| Formula | Symmetry | System | Method | Remark | E_vac − E_CBM [eV] | expt. |
|---|---|---|---|---|---|---|
| ScY2AlO6 | P-6m2 | (11-20) surface, 3.5 Å film | r2SCAN+D3(BJ) | - | 2.01 | - |
| rhombohedral Pt₃Se₄S₂ | R3 | atomically thin sheet, 1 layer | DFT-LDA | doubtful | 4.39 | - |
| rhombohedral YSbI₆ | R3 | atomically thin sheet, 2 layers | r2SCAN+D3(BJ) | - | 3.51 | - |
| trigonal MgZnSe₂ | P3m1 | (112̄0)-oriented surface, 4.1 Å film | HSE06@PBE | - | 3.05 | - |
| cubic RbBH₄ | F4̄3m | (0 0 1)-oriented surface, 7.0 Å film | DFT (PBE) | - | 1.00 | - |
| trigonal CdHgTe₂ | P3m1 | (112̄0)-oriented surface, 4.6 Å film | DFT (PBEsol) | - | 3.43 | - |
| tetragonal ZrO₂ | - | (1 0 0)-oriented surface, 7.1 Å film | DFT (PBE) | - | 2.24 | ZrO2 (phase not stated): electron affinity = 2.5 eV |
| tetragonal InGaAl₂N₄ | I4̄ | (1 0 0)-oriented surface, 11.3 Å film | DFT-LDA | - | 4.67 | - |
| wurtzite GaP | P63mc | (10-10) surface, 13.5 Å film | PBE+D3(BJ) | - | 3.86 | GaP (F-43m): electron affinity = 3.75 eV |
| monoclinic HfTiO₄ | P2₁/m | (0 1 0)-oriented surface, 7.7 Å film | HSE03 | - | 3.13 | - |
| rhombohedral CdPTe₃ | R3̄ | atomically thin sheet, 1 layer | HSE06@PBE | - | 4.01 | - |
| monoclinic InGaO₃ | C2/m | (0 0 1)-oriented surface, 5.9 Å film | DFT (PBE) | - | 5.91 | - |
| tetragonal CuBiOTe | P4/nmm | (1 0 0)-oriented surface, 8.1 Å film | DFT (PBE) | - | 3.70 | - |
| wurtzite AlAs | P6₃mc | (112̄0)-oriented surface, 6.1 Å film | DFT (PBE) | - | 4.44 | AlAs (F-43m): electron affinity = 3.56 eV |
| CaO | - | (001) film, about 14 Å thick, with Sr for the outermost Ca | hybrid DFT (HSE06) | - | 1.08 | - |
| orthorhombic SiSn | Imm2 | (1 0 0)-oriented surface, 8.4 Å film, hydrogen-capped | hybrid DFT (HSE06) | - | 3.17 | - |
| HfZrS2Se2 | Cm | sheet, 2 layers | DFT (r2SCAN) | doubtful | 5.21 | - |
| orthorhombic WMoSe₄ | Pmma | atomically thin sheet, 2 layers | DFT (r2SCAN) | - | 3.94 | - |
| trigonal HfZr₃Se₈ | P3̄m1 | atomically thin sheet, 2 layers | HSE06@PBE | - | 4.81 | - |
| BN | - | neutral B vacancy in a sheet, 32-atom cell | MS2 | - | 5.80 | - |
| WMoS₂Te₂ | - | atomically thin sheet, under +2.4% of biaxial strain in its plane | DFT (PBEsol) | - | 4.06 | - |
| monoclinic GaAlNP | Cm | (0 1 0)-oriented surface, 7.0 Å film | WC | - | 3.88 | - |
| Zn2PI | R3m | sheet, 2 layers | PBE+D3 | doubtful | 3.43 | - |
| trigonal YLuO₃ | P3m1 | (112̄0)-oriented surface, 7.2 Å film | HSE06@PBE | - | 1.45 | - |